Simulation summary

Formula, Case, Theory, Remark, Vertical (+1 → 0) level relative to the valence band maximum of 4H-SiC [eV], "E_rel (q: +1 → 0, after the vertical transition) [eV]", Mass-weighted displacement ΔQ between charge states +1 and 0 [amu^½ Å]
vacant O site near the interface of SiO2 on 4H-SiC (0001) and (000-1), "interface 2, 4H-SiC (000-1) (C face)/amorphous SiO2, d = 2.5 Å into the SiO2, site bonded to 2 Si atoms", DFT-HSE06, one site in one model; one charge is only metastable; this method missed its lab check; includes rebonding, 1.93, 2.00, 5.1